Simulation summary

crystal	space group	case	theory	remark	result	measured
Mn1 Te2 Zn1	R3m, rhombohedral	(11-20) slab, slab thickness = 8.7 Å	GGA-PBEsol	not the ground state	surface energy 0.34 J/m2	-
Al4 Co1 Cu2 Ir1	P4mm, tetragonal	point defect Ge$_\text{Al}$ (next to 4 Cu and 4 Ir), dopant: Ge, 6.25%	GGA-PBEsol	-	density of states within about 0.4 eV of the Fermi level 0.345 states/eV per atom; spin polarisation near the Fermi level 0.12 %; net spin moment of the cell 1.702 μB; largest spin moment on one atom 0.460 μB	-
monoclinic CoGe	C2/m	(110) surface, 3.6 Å film	r²SCAN	doubtful	work function 4.74 eV	-
Ag5HgSn2	Pm	Pb substituting for Ag (site 5 of 5), 10% Pb	r²SCAN	-	lattice constant a 5.931 Å; lattice constant b 4.838 Å; lattice constant c 5.879 Å; mean distance from the doped site to its 12 nearest neighbours 3.229 Å; change in volume per atom 6.936 %	-
InTiF4	P-43m	(110) surface, 7.2 Å film	GGA-PBEsol	-	surface energy 0.04 J/m2	-
Ga1 Sb1	-	film with its surfaces parallel to the (110) planes, t ≈ 13 Å, outermost Sb atoms replaced with As	GGA-PBEsol	-	ionization energy 4.62 eV	-
stishovite (SiO$_2$)	P4$_2$/mnm, tetragonal	(100) slab, slab thickness = 8.4 Å	GGA-PBEsol	-	ionization energy 8.65 eV	SiO2 (amorphous): ionisation energy = 9.4 eV
Co1 Fe1 Ni1	I4mm, tetragonal	-	MACE-MPA-0 (machine-learned potential)	without LO-TO splitting	top optical phonon 223 cm-1	-
Ni3PtGeSi3	Pm	-	GGA-PBE	-	energy of formation -0.49 eV/atom	-
L10 CuNi	-	(110) slab, slab thickness = 8.7 Å	r²SCAN	-	surface energy 2.22 J/m2	-
2H-MoS2	P63/mmc	under +1.5% of biaxial strain in the (0001) plane	PBE+D3(BJ)	-	calculated widest gap near the Fermi level 0.749 eV; calculated gap between filled and empty levels 0.749 eV	-
Ge3 Pt8 Si5	Pm, monoclinic	neutral point defect V$_\text{Ge}$ (next to 1 Ge, 6 Pt and 1 Si), periodic cell with 32 atoms	GGA-PBE	-	density of states within about 0.4 eV of the Fermi level 0.268 states/eV per atom	-
Au1 Cd1 Sn8	C222, orthorhombic	(010) slab, slab thickness = 17.7 Å	DFT-LDA	doubtful	density of states within about 0.2 eV of the Fermi level 0.381 states/eV per atom	-
Ge1 O4 Si1	P2$_1$, monoclinic	-	PBE+D3(BJ)	-	energy of formation -2.22 eV/atom	-
MgSn3O4	P21/m	neutral O vacancy (site 1 of 4), 32-atom cell, from the pure elements	PBE+D3(BJ)	-	defect formation energy 3.88 eV	-
Nb1 S4 W1	-	2D form	GGA-PBE	-	work function 5.84 eV	-